PBE0 run on cubic CaFe4Sb12 in Im-3 finished: volume = 23.2 Å³ per atom